DFT results

ordered MgGeS1.5Te1.5 (Cm) was studied in r2SCAN+rVV10 (remark: doubtful: it includes the strain energy of another functional's geometry), where its formation energy equals -0.48 eV atom⁻¹. InSn2Se4 (I-42d) was studied in PET-MAD-S 1.6 (machine-learned potential), where its formation energy equals -0.46 eV atom⁻¹. BaSr5O6 (C2/m) was studied in SevenNet-l3i5 (machine-learned potential), where its formation energy equals -2.67 eV atom⁻¹. Within r²SCAN, Au5Ga2Ge2 (C2/m) is found to have a formation energy of -0.02 eV atom⁻¹.